Calculated properties

Crystal  Space group  Method  Enthalpy of formation [eV atom⁻¹]
tetragonal Al4AuAg3Sr2  No. 115  DFT-r2SCAN  -0.35
Rb3AgHg2Cl8  P-3m1  r2SCAN+rVV10  -1.42